r²SCAN+rVV10 run on non-crystalline Te50S45Si5 (remark: a learned potential made the glass) finished: material density = 4.251 g cm⁻³, Young's modulus (Y) = 16.2 GPa, average coordination number = 2.27, mean bond length = 2.493 Å, energy of formation from the elements = 0.0203 eV/atom
DFT (r2SCAN) run on non-crystalline Al2O3-MgO (49.6 mol% MgO, balance Al2O3) (remark: a learned potential made the glass) finished: ε(0) = 8.38
r²SCAN+rVV10 run on non-crystalline Te75Ge20Se5 (remark: a learned potential made the glass) finished: material density = 5.413 g cm⁻³, Young's modulus (Y) = 18.9 GPa, average coordination number = 2.56, mean bond length = 2.706 Å, energy of formation from the elements = 0.0668 eV/atom
r²SCAN+rVV10 run on non-crystalline Ge37Se30Si28Sb5 (remark: a learned potential made the glass) finished: material density = 4.259 g cm⁻³, Young's modulus (Y) = 51.1 GPa, average coordination number = 3.33, mean bond length = 2.430 Å, energy of formation from the elements = -0.0152 eV/atom
r²SCAN with HSE06's shift run on non-crystalline Ge49Se28Te23 (remark: a learned potential made the glass; this method failed a lab check: Tauc gap, between like materials) finished: calculated optical band gap (Tauc) = 0.652 eV
hybrid DFT (HSE06) run on non-crystalline Te45.6As28Se14.4Ge12 (remark: a learned potential made the glass) finished: calculated bandgap without tail states = 1.56 eV
r²SCAN+rVV10 run on amorphous Ge26Si19Se55 (remark: a learned potential made the glass) finished: material density = 4.075 g cm⁻³, Young's modulus (Y) = 23.7 GPa, average coordination number = 2.89, mean bond length = 2.414 Å, energy of formation from the elements = -0.239 eV/atom
r²SCAN with HSE06's shift run on non-crystalline Si0.46C0.2N0.34 (2.736 g/cm3) (remark: a learned potential made the glass; this method failed a lab check: refractive index) finished: index of refraction (n) for 633 nm light = 2.372
r²SCAN+rVV10 run on amorphous Zn53Sn26In21 oxide (remark: a learned potential made the glass) finished: material density = 6.243 g cm⁻³, Young's modulus (Y) = 108 GPa, average cation coordination = 4.99, mean bond length = 2.062 Å, energy of formation from the elements = -1.67 eV/atom
r²SCAN with HSE06's shift run on non-crystalline Ta2O5-HfO2-SiO2-SrO (25.5 mol% HfO2, 21.5 mol% SiO2 and 18.8 mol% SrO, balance Ta2O5) (remark: a learned potential made the glass) finished: calculated optical band gap (Tauc) = 4.99 eV, index of refraction (n) for 633 nm light = 1.925
r²SCAN with HSE06's shift run on amorphous Hf40Si34Al26 oxynitride with 50% N (remark: a learned potential made the glass) finished: calculated optical band gap (Tauc) = 4.00 eV, index of refraction (n) for 633 nm light = 2.119
DFT (r2SCAN) run on non-crystalline Ge49S40Se11 (remark: a learned potential made the glass) finished: ε(0) = 20.2
r²SCAN with HSE06's shift run on non-crystalline Te80Si12Se8 (remark: a learned potential made the glass; this method failed a lab check: Tauc gap, between like materials) finished: calculated optical band gap (Tauc) = 0.672 eV
r²SCAN+rVV10 run on non-crystalline In2O3-ZnO-WO3 (30.4 mol% ZnO and 24.6 mol% WO3, balance In2O3) (remark: a learned potential made the glass) finished: material density = 6.841 g cm⁻³, Young's modulus (Y) = 94.9 GPa, average cation coordination = 5.42, mean bond length = 2.086 Å, energy of formation from the elements = -1.87 eV/atom
r²SCAN+rVV10 run on non-crystalline In2O3-ZnO-Ga2O3-SnO2 (26 mol% ZnO, 11.4 mol% SnO2 and 8.9 mol% Ga2O3, balance In2O3) (remark: a learned potential made the glass) finished: material density = 6.560 g cm⁻³, Young's modulus (Y) = 114 GPa, average cation coordination = 5.32, mean bond length = 2.106 Å, energy of formation from the elements = -1.77 eV/atom
r²SCAN with HSE06's shift run on non-crystalline TiO2-GeO2-Nb2O5-Ta2O5 (38 mol% GeO2, 16 mol% Nb2O5 and 6.7 mol% Ta2O5, balance TiO2) (remark: a learned potential made the glass) finished: calculated optical band gap (Tauc) = 4.40 eV, index of refraction (n) for 633 nm light = 2.092
r²SCAN with HSE06's shift run on amorphous Hf91La9 oxynitride with 42% N (remark: a learned potential made the glass) finished: calculated optical band gap (Tauc) = 3.36 eV, index of refraction (n) for 633 nm light = 2.416
DFT (r2SCAN) run on non-crystalline B2O3-SiO2-Al2O3-La2O3 (36.1 mol% SiO2, 14.8 mol% Al2O3 and 6.6 mol% La2O3, balance B2O3) (remark: a learned potential made the glass) finished: ε(0) = 5.35
r²SCAN with HSE06's shift run on non-crystalline Te51Ge27As12Sb10 (remark: a learned potential made the glass) finished: index of refraction (n) for 1550 nm light = 4.441
r²SCAN+rVV10 run on non-crystalline Sb37S37Se26 (remark: a learned potential made the glass) finished: material density = 4.534 g cm⁻³, Young's modulus (Y) = 20.4 GPa, mean bond length = 2.553 Å, energy of formation from the elements = -0.172 eV/atom
r²SCAN+rVV10 run on non-crystalline La2O3-HfO2-ZrO2-SiO2 (28.4 mol% ZrO2, 18.3 mol% La2O3 and 17.8 mol% SiO2, balance HfO2) (remark: a learned potential made the glass) finished: material density = 6.468 g cm⁻³, Young's modulus (Y) = 106 GPa, average cation coordination = 6.19, mean bond length = 2.207 Å, energy of formation from the elements = -3.64 eV/atom
DFT (r2SCAN) run on a-Fe75B16Nb9 (remark: a learned potential made the glass) finished: material density = 7.555 g cm⁻³, average coordination number = 12.3, mean bond length = 2.536 Å, energy of formation from the elements = 0.0528 eV/atom
r²SCAN with HSE06's shift run on non-crystalline Si50N25H17O8 (2.467 g/cm3) (remark: a learned potential made the glass; this method failed a lab check: refractive index) finished: index of refraction (n) for 633 nm light = 2.690
r²SCAN+rVV10 run on non-crystalline La2O3/Al2O3-doped HfO2 (17.3 mol% La2O3 and 6.2 mol% Al2O3) (remark: a learned potential made the glass) finished: material density = 8.040 g cm⁻³, Young's modulus (Y) = 123 GPa, average cation coordination = 6.39, mean bond length = 2.211 Å, energy of formation from the elements = -3.71 eV/atom
r²SCAN with HSE06's shift run on non-crystalline As49S31Ge20 (remark: a learned potential made the glass; this method failed a lab check: Tauc gap, between like materials) finished: calculated optical band gap (Tauc) = 1.14 eV
a learned potential run on non-crystalline Se42Ge40S18 finished: mass density ρ_m = 4.046 g cm⁻³, atom density = 35.84 atoms/nm³, average coordination number = 2.792
r²SCAN with HSE06's shift run on non-crystalline Bi2O3-PbO (40.8 mol% Bi2O3, balance PbO) (remark: a learned potential made the glass) finished: calculated optical band gap (Tauc) = 2.81 eV, index of refraction (n) for 633 nm light = 2.395
r²SCAN+rVV10 run on non-crystalline Si0.57Ba0.33Al0.1O1.26N0.24 (remark: a learned potential made the glass) finished: material density = 3.745 g cm⁻³, Young's modulus (Y) = 65.8 GPa, average cation coordination = 5.09, mean bond length = 2.214 Å, energy of formation from the elements = -2.82 eV/atom
DFT (r2SCAN) run on non-crystalline HfO2-ZrO2-SiO2 (21 mol% ZrO2 and 7 mol% SiO2, balance HfO2) (remark: a learned potential made the glass) finished: ε(0) = 18.0
r²SCAN+rVV10 run on amorphous Al56B37Si7 oxide (remark: a learned potential made the glass) finished: material density = 2.656 g cm⁻³, Young's modulus (Y) = 94.4 GPa, average cation coordination = 3.99, mean bond length = 1.677 Å, energy of formation from the elements = -2.91 eV/atom
DFT (r2SCAN) run on amorphous Co60Fe26B14 (remark: a learned potential made the glass) finished: material density = 8.181 g cm⁻³, average coordination number = 12.3, mean bond length = 2.461 Å, energy of formation from the elements = 0.0409 eV/atom
a learned potential run on non-crystalline Te46.7As27Se10.3Sb10Ge6 finished: mass density ρ_m = 5.302 g cm⁻³, atom density = 30.55 atoms/nm³, average coordination number = 2.667